| Crystal | Case | Method | Remark | Diffusion barrier of interstitial O along [-101] [eV] | Diffusion barrier of interstitial O along [1-21] [eV] |
|---|---|---|---|---|---|
| O diffusion along the coincidence interface of Cu(111) with two sheets of graphene | matched at 12:13 surface cells, rotated by 16.1°, graphene strained by -1.5% and -1.5% | rev-vdW-DF2 | the same calculation in r2SCAN missed its lab check; an idealized interface | 0.39 | 0.39 |